Calculations on MgZrAg (space group P63/mmc) with LAK yield a density of states within about 0.2 eV of the Fermi level of 0.535 states/eV per atom.
Calculations on NbVN (space group P4/nmm, tetragonal) with LDA (VWN)+SOC yield a density of states within about 0.2 eV of the Fermi level of 0.508 states/eV per atom.
Calculations on W2IrNi (space group Pmm2, orthorhombic) with r2SCAN+rVV10 yield a density of states within about 0.2 eV of the Fermi level of 0.616 states/eV per atom and a mean Fermi velocity of 4.428 10⁵ m/s.
With PBEsol, we obtain for BaMgAlSn2 (space group I-4m2, tetragonal) a density of states within about 0.2 eV of the Fermi level of 0.398 states/eV per atom, a shear modulus (Hill average) of 15.69 GPa, a Young's modulus (Hill average) of 41.99 GPa, an elastic constant C11 of 64.60 GPa, an elastic constant C12 of 31.48 GPa and an elastic constant C13 of 34.97 GPa.
Calculations on Nb2AlN (space group R-3m, rhombohedral) with LDA yield a density of states within about 0.2 eV of the Fermi level of 0.721 states/eV per atom and a mean Fermi velocity of 2.577 10⁵ m/s.
Calculations on LaPdZnGe2 (space group I-4m2) with BEEF-vdW yield a density of states within about 0.2 eV of the Fermi level of 0.276 states/eV per atom, a shear modulus (Hill average) of 42.08 GPa, a Young's modulus (Hill average) of 108.4 GPa, an elastic constant C11 of 141.8 GPa, an elastic constant C12 of 46.53 GPa and an elastic constant C13 of 62.87 GPa.
Calculations on CdSnAsSb (space group R3m, rhombohedral) (+4.5% uniaxial strain along [0001], other dimensions held) with r2SCAN yield a density of states within about 0.2 eV of the Fermi level of 0.045 states/eV per atom, an energy relative to the unstrained cell of 12.92 meV/atom and a uniaxial stress, positive in tension of 2.633 GPa.
Calculations on ZrTe2 (space group R-3m) (at 3 GPa) with SCAN+rVV10 yield a density of states within about 0.2 eV of the Fermi level of 0.279 states/eV per atom and a mean Fermi velocity of 5.666 10⁵ m/s.
Calculations on HfSn2 (space group I4/mcm, tetragonal) with r2SCAN+D3(BJ)+SOC yield a density of states within about 0.2 eV of the Fermi level of 0.463 states/eV per atom.
With LDA, we obtain for La4As3Sb (space group Cmmm, orthorhombic) a density of states within about 0.2 eV of the Fermi level of 0.129 states/eV per atom.
With HSE06, we obtain for Pd4PtAg4 (space group I4/mmm, tetragonal) (+1% uniaxial strain along [001]) a density of states within about 0.2 eV of the Fermi level of 0.357 states/eV per atom, an energy relative to the unstrained cell of 0.425 meV/atom and a uniaxial stress, positive in tension of 0.630 GPa.
Calculations on C15 LaCo2 (space group Fd-3m) with r2SCAN yield a density of states within about 0.2 eV of the Fermi level of 1.034 states/eV per atom, a spin polarisation near the Fermi level of -43.77 % and a largest spin moment on one atom of 1.189 μB.
With LDA, we obtain for Ti3S2Te4 (space group P3m1, trigonal) (at 2 GPa) a density of states within about 0.2 eV of the Fermi level of 0.447 states/eV per atom.
With HSE06, we obtain for Zn2Al7 (space group P-31m, trigonal) (remark: doubtful) a density of states within about 0.2 eV of the Fermi level of 0.308 states/eV per atom.
Calculations on Au2In3Sb (space group R3m) with PBEsol yield a density of states within about 0.2 eV of the Fermi level of 0.372 states/eV per atom, a shear modulus (Hill average) of 16.76 GPa, a Young's modulus (Hill average) of 46.84 GPa, an elastic constant C11 of 99.59 GPa, an elastic constant C12 of 63.89 GPa and an elastic constant C13 of 64.55 GPa.
Calculations on ZrIn2Al (space group I4/mmm, tetragonal) with PBEsol+SOC yield a density of states within about 0.2 eV of the Fermi level of 0.347 states/eV per atom and a mean Fermi velocity of 6.244 10⁵ m/s.
Calculations on LuScZnIn (space group I4/mmm, tetragonal) (-1.5% biaxial strain in the (110) plane) with r2SCAN yield a density of states within about 0.2 eV of the Fermi level of 0.618 states/eV per atom, an energy relative to the unstrained cell of 2.580 meV/atom and a mean in-plane stress, positive in tension of -1.350 GPa.
With BLYP, we obtain for Mg2La2Ag3AuGa2 (space group C2, monoclinic) a density of states within about 0.2 eV of the Fermi level of 0.682 states/eV per atom.
Calculations on SnGe (space group P-6m2, hexagonal) (-1% uniaxial strain along [0001]) with optPBE-vdW yield a density of states within about 0.2 eV of the Fermi level of 0.055 states/eV per atom, an energy relative to the unstrained cell of 1.011 meV/atom and a uniaxial stress, positive in tension of -1.005 GPa.
With r2SCAN+rVV10, we obtain for Hf2ZrPb3 (space group Cmmm) a density of states within about 0.2 eV of the Fermi level of 0.376 states/eV per atom.
Calculations on V4MoAl (space group P4/mmm) with PBEsol+SOC yield a density of states within about 0.2 eV of the Fermi level of 0.821 states/eV per atom.
Calculations on Ru2PtNi (space group P4mm, tetragonal) with LDA yield a density of states within about 0.2 eV of the Fermi level of 1.218 states/eV per atom and a mean Fermi velocity of 3.774 10⁵ m/s.
Calculations on L12 TiPd3 (space group Pm-3m, cubic) (+1% biaxial strain in the (001) plane) with WC yield a density of states within about 0.2 eV of the Fermi level of 0.607 states/eV per atom, a mean Fermi velocity of 2.018 10⁵ m/s, an energy relative to the unstrained cell of 2.818 meV/atom and a mean in-plane stress, positive in tension of 2.790 GPa.
With WC, we obtain for Sc2RuIn (space group P4/mmm, tetragonal) (at 6 GPa) a density of states within about 0.2 eV of the Fermi level of 0.355 states/eV per atom and a mean Fermi velocity of 5.482 10⁵ m/s.
With HSEsol, we obtain for Cr2Mn3Al (space group P4/mmm, tetragonal) a density of states within about 0.2 eV of the Fermi level of 0.222 states/eV per atom, a shear modulus (Hill average) of 184.1 GPa, a Young's modulus (Hill average) of 452.6 GPa, an elastic constant C11 of 580.3 GPa, an elastic constant C12 of 136.4 GPa and an elastic constant C13 of 142.9 GPa.
Calculations on Ni2CuSn (space group I4/mmm, tetragonal) (-2% biaxial strain in the (001) plane) with WC yield a density of states within about 0.2 eV of the Fermi level of 0.501 states/eV per atom and a mean Fermi velocity of 5.496 10⁵ m/s.
Calculations on Ni3InSn2 (space group P6/mmm, hexagonal) (+1.5% biaxial strain in the (0001) plane) with r2SCAN yield a density of states within about 0.2 eV of the Fermi level of 0.358 states/eV per atom, an energy relative to the unstrained cell of 5.884 meV/atom and a mean in-plane stress, positive in tension of 3.505 GPa.
Calculations on Lu2CrAuC (space group P4/mmm) (at 4 GPa) with AM05 yield a density of states within about 0.2 eV of the Fermi level of 0.494 states/eV per atom and a spin polarisation near the Fermi level of 14.13 %.
With MS-PBEl, we obtain for L12 Ni3Ge (-3% biaxial strain in the (111) plane) (remark: doubtful: the average over energy may be far from the value at the Fermi level itself, and can even change the other way) a density of states within about 0.2 eV of the Fermi level of 0.561 states/eV per atom.
With WC, we obtain for TaWRu (space group Amm2, orthorhombic) a density of states within about 0.2 eV of the Fermi level of 0.833 states/eV per atom.
Calculations on Ir2NiSi6 (space group P-3m1) (on the lattice of Co2NiSi6) with PBEsol yield a density of states within about 0.2 eV of the Fermi level of 0.208 states/eV per atom.
Calculations on Pd2Si3 (space group P63/mmc, hexagonal) (+1.2% uniaxial strain along [0001]) with r2SCAN+rVV10 yield a density of states within about 0.2 eV of the Fermi level of 0.259 states/eV per atom, an energy relative to the unstrained cell of 1.231 meV/atom and a uniaxial stress, positive in tension of 1.955 GPa.